At the RPBE on r²SCAN geometries level, slip by 1/6[11-2] on (111) in TiAl in P4/mmm (under 2% tensile biaxial strain in the plane) (remark: not checked against measurements) shows a unstable stacking fault energy (relaxed only along the normal) of 334 mJ/m² and a fault energy after the whole slip (relaxed only along the normal) of 173 mJ/m².